[DD-PBE0 on HSE06 geometries] Si (silicon), complex formed by gold at a substitutional site and interstitial vanadium, charge state 0, S = 1, approximately C_3v symmetry: sum of Au atomic spin populations = -0.09 electrons, sum of Si atomic spin populations = 0.17 electrons, sum of V atomic spin populations = 1.93 electrons
[r2SCAN+rVV10] amorphous InGaZnO4 with 6.9 OH per nm², band of the skeletal bend at SiH2 bonded to N and O (mixed with the skeletal bend at C bonded to three C and N; rock of CH3 bonded to C; one mode per cell) at the reacting site before the step O-H* + O-SiH2(NHtBu)* → (O)2SiH2* + tBuNH2 (earlier: SiH2(NHtBu)2 binds at O-H and loses NHtBu as tBuNH2), 1.2 nm² cell (remark: one small patch, and a learned potential made the glass): fraction of the band's vibrational character from the assigned motion = 32 %